DFT results

r2SCAN meta-GGA gives the Ni-Au compound Ni7Au (Fm-3m) (remark: without LO-TO splitting) a highest phonon wavenumber at q = 0 (without LO–TO splitting) of 295 cm⁻¹.